Simulation summary

According to vdW-DF-cx, tetragonal MgPtPd2 (No. 123) (+2% biaxial strain in the (001) plane, other dimensions held) has a lowest Γ-point phonon frequency excluding acoustic modes (imaginary reported as negative) of 114.3 cm⁻¹. At the MACE-MPA-0 (machine-learned potential) level, orthorhombic NbAu5 (No. 65) (-0.8% uniaxial strain along [001]) (remark: doubtful: it relaxed to a cell whose proportions differ from the given one's by over 8%) shows a lowest Γ-point phonon frequency excluding acoustic modes (imaginary reported as negative) of 55.36 cm⁻¹. According to DFT-PBEsol, TaSi (Pnma) (-1% uniaxial strain along [001]) has a lowest Γ-point phonon frequency excluding acoustic modes (imaginary reported as negative) of 103.0 cm⁻¹. According to r2SCAN+D3(BJ), trigonal TiTaCSe2 (No. 156) has a lowest Γ-point phonon frequency excluding acoustic modes (imaginary reported as negative) of 99.85 cm⁻¹.